Co6 Ge6 Yb1 (P6/mmm, No. 191); r2SCAN; magnetic moment per atom 0.00 Bohr magnetons per atom
F6 H2 Ir1 (P2$_1$/c, No. 14); r²SCAN+rVV10; magnetic moment per atom 0.00 Bohr magnetons per atom